DFT results

r2SCAN+rVV10 run on ordered Hg0.25Cd0.75Br2 [R-3m, rhombohedral] finished: average QTAIM charge of Hg = 0.77 e, average QTAIM charge of Cd = 1.08 e, average QTAIM charge of Br = -0.50 e
r2SCAN meta-GGA run on ZrTiRu [Imma, orthorhombic] finished: average QTAIM charge of Zr = 1.23 e, average QTAIM charge of Ti = 0.75 e, average QTAIM charge of Ru = -1.98 e
r2SCAN meta-GGA run on ordered Mg1.5Zn4.5Al [Immm, orthorhombic] finished: average QTAIM charge of Mg = 1.58 e, average QTAIM charge of Zn = -0.70 e, average QTAIM charge of Al = 0.77 e
r2SCAN meta-GGA run on YAgF4 [I41/amd, tetragonal] finished: average QTAIM charge of Ag = 0.81 e, average QTAIM charge of Y = 2.42 e, average QTAIM charge of F = -0.81 e
r2SCAN+rVV10 run on Y7BCl12 [R-3, rhombohedral] finished: average QTAIM charge of Y = 1.79 e, average QTAIM charge of B = -2.76 e, average QTAIM charge of Cl = -0.81 e
r2SCAN+rVV10 run on C13H14Cl2N2O2RuS [P-1, triclinic] finished: average QTAIM charge of Cl = -0.63 e
r2SCAN+rVV10 run on La2YCBi [P4/mmm] finished: average QTAIM charge of La = 1.27 e, average QTAIM charge of Y = 1.50 e, average QTAIM charge of C = -2.16 e, average QTAIM charge of Bi = -1.88 e
r2SCAN meta-GGA run on Mg2Au4ZnAl [R-3m, rhombohedral] finished: average QTAIM charge of Mg = 1.64 e, average QTAIM charge of Au = -1.36 e, average QTAIM charge of Zn = 0.46 e, average QTAIM charge of Al = 1.71 e
r2SCAN meta-GGA run on Fe2Pd3Pt4 [C2/m] finished: average QTAIM charge of Fe = 0.96 e, average QTAIM charge of Pd = -0.08 e, average QTAIM charge of Pt = -0.42 e
r2SCAN meta-GGA run on SrCa8Ag2 [C2/m, monoclinic] finished: average QTAIM charge of Sr = 0.74 e, average QTAIM charge of Ca = 0.61 e, average QTAIM charge of Ag = -2.80 e
r2SCAN meta-GGA run on CaMg4 [Immm] finished: average QTAIM charge of Ca = 1.21 e, average QTAIM charge of Mg = -0.22 e
r2SCAN meta-GGA run on V4GaPN2 [P-6m2, hexagonal] finished: average QTAIM charge of V = 1.30 e, average QTAIM charge of Ga = -0.64 e, average QTAIM charge of P = -1.11 e, average QTAIM charge of N = -1.73 e
r2SCAN+rVV10 run on Na2CeUSe4 [P2/m, monoclinic] finished: average QTAIM charge of Na = 0.86 e, average QTAIM charge of Ce = 1.78 e, average QTAIM charge of U = 1.84 e, average QTAIM charge of Se = -1.33 e
r2SCAN meta-GGA run on Gd3CdAlS7 [P63, hexagonal] finished: average QTAIM charge of Gd = 1.97 e, average QTAIM charge of Cd = 0.91 e, average QTAIM charge of Al = 2.35 e, average QTAIM charge of S = -1.31 e
r2SCAN meta-GGA run on Nd5Ga3 [I4/mcm, tetragonal] finished: average QTAIM charge of Nd = 1.05 e, average QTAIM charge of Ga = -1.75 e
r2SCAN meta-GGA run on ScMgRhGa [F-43m] finished: average QTAIM charge of Sc = 1.50 e, average QTAIM charge of Mg = 1.58 e, average QTAIM charge of Rh = -1.94 e, average QTAIM charge of Ga = -1.15 e
r2SCAN meta-GGA run on CaY2O4 [Fd-3m, cubic] finished: average QTAIM charge of Ca = 1.59 e, average QTAIM charge of Y = 2.18 e, average QTAIM charge of O = -1.49 e
r2SCAN meta-GGA run on Pd4BiSe [Imma] finished: average QTAIM charge of Pd = -0.10 e, average QTAIM charge of Bi = 0.57 e, average QTAIM charge of Se = -0.17 e
r2SCAN meta-GGA run on tetragonal Cs2AgF4 finished: average QTAIM charge of Cs = 0.91 e, average QTAIM charge of Ag = 1.20 e, average QTAIM charge of F = -0.76 e
r2SCAN meta-GGA run on NbSbO5 [C2/c, monoclinic] finished: average QTAIM charge of Nb = 2.92 e, average QTAIM charge of Sb = 3.19 e, average QTAIM charge of O = -1.22 e
r2SCAN+rVV10 run on C14H16CuF6N8O6S2 [P-1, triclinic] finished: average QTAIM charge of Cu = 1.20 e, average QTAIM charge of C = 0.52 e, average QTAIM charge of O = -1.40 e, average QTAIM charge of N = -0.82 e, average QTAIM charge of H = 0.22 e, average QTAIM charge of S = 3.50 e
r2SCAN meta-GGA run on Fr2KGa9 [I-4m2, tetragonal] finished: average QTAIM charge of Fr = 0.66 e, average QTAIM charge of K = 0.77 e, average QTAIM charge of Ga = -0.23 e
r2SCAN meta-GGA run on La5YIn6 [Immm] finished: average QTAIM charge of La = 1.17 e, average QTAIM charge of Y = 1.46 e, average QTAIM charge of In = -1.22 e
r2SCAN+rVV10 run on C18H34MgN4O14 [P-1, triclinic] finished: average QTAIM charge of N = -1.37 e, average QTAIM charge of H = 0.35 e, average QTAIM charge of Mg = 1.78 e, average QTAIM charge of C = 0.55 e, average QTAIM charge of O = -1.30 e
r2SCAN meta-GGA run on Ag2Au4Zn5 [P2/m, monoclinic] finished: average QTAIM charge of Ag = 0.07 e, average QTAIM charge of Au = -0.59 e, average QTAIM charge of Zn = 0.45 e
r2SCAN meta-GGA run on rhodium sulfate (Rh2(SO4)3) [R-3, rhombohedral] finished: average QTAIM charge of Rh = 1.59 e, average QTAIM charge of S = 4.08 e, average QTAIM charge of O = -1.29 e
r2SCAN meta-GGA run on Li3MnPtO6 [C2, monoclinic] finished: average QTAIM charge of Li = 0.91 e, average QTAIM charge of Mn = 1.96 e, average QTAIM charge of Pt = 1.73 e, average QTAIM charge of O = -1.07 e
r2SCAN+U+rVV10 run on chromium tetrafluoride (CrF4) [P21/c, monoclinic] finished: average QTAIM charge of Cr = 2.33 e, average QTAIM charge of F = -0.58 e
r2SCAN meta-GGA run on W2RhB2 [Immm, orthorhombic] finished: average QTAIM charge of W = 0.96 e, average QTAIM charge of Rh = -0.68 e, average QTAIM charge of B = -0.62 e
r2SCAN meta-GGA run on La2Ni15Rh2 [R-3m] finished: average QTAIM charge of La = 1.49 e, average QTAIM charge of Ni = -0.15 e, average QTAIM charge of Rh = -0.33 e
r2SCAN meta-GGA run on Cr5Ir [Cmmm, orthorhombic] finished: average QTAIM charge of Cr = 0.32 e, average QTAIM charge of Ir = -1.58 e
r2SCAN meta-GGA run on AgAu2Sn8 [C2/m, monoclinic] finished: average QTAIM charge of Ag = -0.33 e, average QTAIM charge of Au = -0.91 e, average QTAIM charge of Sn = 0.27 e